Calculated properties

Calculations on Ti replacing Mg complexed with a vacancy on the O sublattice in magnesium monoxide (global-minimum configuration found for each charge state) with DD-r2SCAN (remark: not checked against measurements) yield a relaxation volume (charge -1, Fermi level at the valence band top) of 8.3 Å³ and a relaxation volume (charge -1, Fermi level at the conduction band bottom) of -2.1 Å³.